ordered Cs0.5Rb1.5Cd2OSe2 in No. 1 was studied in GGA-PBEsol, where its E_f equals -1.01 eV atom⁻¹.